At the PBEsol level, Pt substituting for Ni (site 1 of 2) in Hf1 Ni6 Ta1 (P-6m2) (1-in-18 replacement) shows a density of electronic states g(E) within roughly 0.4 eV on either side of the Fermi level of 0.460 states/eV per atom.

According to HSE06, the (110) surface of Zr2CrZn (P4/mmm) (6.9 Å film) (remark: doubtful: it includes the strain energy of another functional's geometry) has a surface formation energy of 1.0 J m⁻².

According to HSE06, Au substituting for Hg (site 2 of 2) in Hg3 Se4 Sn1 (I-42m) (1-in-12 replacement) has a theoretical widest band gap in the vicinity of the Fermi level of 0.486 eV and a theoretical occupied-unoccupied gap of 0.000 eV.

According to PBEsol, the (100) surface of Ni8 Ti1 (I4/mmm) (11.1 Å thick) has a WF of 4.8 eV.

According to SG4, Nb substituting for Cd in cadmium selenide (CdSe) (Fm-3m) (1-in-16 replacement) (remark: doubtful) has a substitutional energy of 0.3 eV.

At the r²SCAN level, the (11-20) surface of Mo3Ru2Ni (P-6m2) (8.2 Å film) shows a theoretical energy band gap of 0.0 eV.

According to PET-OMAD-S+D3(BJ) (machine-learned potential), O11 Ta2 W2 (R-3m) has a shear modulus (VRH average) of 25.16 GPa, an E_Hill of 65.73 GPa, a stiffness matrix element C11 of 146.6 GPa, a stiffness matrix element C12 of 79.31 GPa, a stiffness matrix element C13 of 33.29 GPa and a stiffness matrix element C33 of 44.37 GPa.

At the r²SCAN level, Ca2 Hf1 N4 Ta1 (P2/m) shows a density of electronic states g(E) within roughly 0.4 eV on either side of the Fermi level of 0.197 states/eV per atom.

According to r2SCAN-L, a neutral H interstitial in Cu2 Mg1 Si2 Sr1 (P-3m1) (24-atom cell, μi = μi(pure element)) (remark: doubtful: it includes the strain energy of another functional's geometry) has an E_form of -0.3 eV.

According to HSE12s, the (10-10) surface of Ge2 Pd6 S1 (P-62m) (12.0 Å thick) has a density of electronic states g(E) within roughly 0.2 eV on either side of the Fermi level of 0.343 states/eV per atom.

According to r2SCAN+SOC, the (100) surface of Au1 Ba1 Bi2 Pt1 (P2_1/m) (10.0 Å thick) has a WF of 3.6 eV.

According to HSE06, a neutral In-site vacancy (site 1 of 2) in ordered Zr3In0.75Ga0.25 (P4/mmm) (32-atom cell, μi = μi(pure element)) (remark: doubtful: it includes the strain energy of another functional's geometry) has an E_form of 4.1 eV.

According to r²SCAN, O1 Sc4 (Pm-3m) has a density of electronic states g(E) within roughly 0.4 eV on either side of the Fermi level of 1.381 states/eV per atom.

At the HSE06 level, Ge3 Nb5 Ti1 (R3) shows a density of electronic states g(E) within roughly 0.4 eV on either side of the Fermi level of 0.416 states/eV per atom.

At the r2SCAN+D3(BJ) level, the (100) surface of Ir3 Zn1 (I4/mmm) (3.8 Å thick) shows a surface formation energy of 2.8 J m⁻².

According to MACE-MPA-0 (machine-learned potential), the (110) surface of Mn4 Nb5 Ru1 (P4/mmm) (8.6 Å thick) has a surface formation energy of 1.9 J m⁻².

According to r²SCAN, Sr substituting for Ba in Au2 Ba1 In1 (R-3m) (1-in-8 replacement) has an a of 4.787 Å, a lattice parameter c of 16.67 Å, a mean distance between the dopant and its 14 nearest neighbours of 3.632 Å and a relative change in volume per atom of -1.008 %.

According to PBEsol+D3(BJ), a neutral Al-on-As antisite (site 4 of 7) in Al8As7Sb (Cm) (32-atom cell) (remark: doubtful: the moment doesn't fit the electron count, so bands are partly filled on this k-mesh) has a total spin magnetic moment of the cell of 1 Bohr magnetons and a maximum atom-resolved spin moment of 0.075 Bohr magnetons.

At the HSE06 level, Pt substituting for Au in Au2 Bi1 Sr2 (P4/mbm) (1-in-12 replacement) (remark: doubtful: it includes the strain energy of another functional's geometry) shows a substitutional energy of -0.2 eV.

At the PBEsol level, the (100) surface of Cu2 In1 Pd2 Sn1 (I4mm) (3.8 Å thick) shows a WF of 4.6 eV.

According to r²SCAN, the (100) surface of Ag3 Au4 Pd1 (I4/mmm) (6.1 Å thick) has a theoretical energy band gap of 0.0 eV.

According to OFR2, tantalum digermanide (TaGe2) (P6_222) has a density of electronic states g(E) within roughly 0.4 eV on either side of the Fermi level of 0.319 states/eV per atom.

At the PBEsol level, the (11-20) surface of Al2 Ru3 Ti1 (P-3m1) (8.5 Å thick) shows a WF of 4.8 eV.

At the PET-MAD-S 1.6 (machine-learned potential) level, Ba8 Mg1 (I4/mmm) shows a shear modulus (VRH average) of 5.92 GPa, an E_Hill of 14.76 GPa, a stiffness matrix element C11 of 14.10 GPa, a stiffness matrix element C12 of 7.11 GPa, a stiffness matrix element C13 of 7.98 GPa and a stiffness matrix element C33 of 13.15 GPa.